{"compound": "Ir3ZnAl2", "space_group": "P4/mmm", "method": "r2SCAN meta-GGA", "optical dielectric constant (real part, 633 nm)": 2.5, "imaginary part of the relative permittivity at 633 nm": 13}
{"compound": "KCaBr2Cl", "space_group": "Cmcm", "method": "r2SCAN+rVV10", "ΔH_f [eV per atom]": -2.36}